First-principles data

crystal; symmetry; system; theory; remark; result
MgO; Fm-3m; Pd migration by the interstitial mechanism, path: the lowest for long-range travel, charge +2; r2SCAN; "a doubtful electronic state; not checked against measurements"; "migration energy E_m at ΔV/V_0 = -1.5% (hydrostatic) 0.879 eV; migration energy E_m at ΔV/V_0 = +1.5% (hydrostatic) 0.921 eV; lowest migration barrier over all orientations under -2% biaxial strain in the (001) plane 0.958 eV; E_m under [110] uniaxial stress at -1% strain (most favourable orientation) 0.995 eV"
fluorite CaF2; -; Cr_i migration, path: the lowest for long-range travel, charge +3; r2SCAN; "the supercell may bias an open shell's anisotropy; not checked against measurements"; "migration energy E_m at ΔV/V_0 = -1.5% (hydrostatic) 2.182 eV; migration energy E_m at ΔV/V_0 = +1.5% (hydrostatic) 2.079 eV; lowest migration barrier over all orientations under -2% biaxial strain in the (001) plane 2.182 eV; lowest migration barrier over all orientations under +2% biaxial strain in the (001) plane 1.993 eV; E_m under [110] uniaxial stress at -1% strain (most favourable orientation) 2.134 eV; E_m under [110] uniaxial stress at +1% strain (most favourable orientation) 2.067 eV"